Computed values

- melt-quenched amorphous InGaZnO4 (quench rate 3 K/ps), O atom (bonded to 2 Ga and 1 Zn at 1.84 to 1.97 Å), non-defective cell, melt-quench realization 4: r2SCAN with semicore states (remark: such values missed their lab check; a learned potential made the glass) electric quadrupole coupling constant C_Q of the O-17 nucleus 5.48 MHz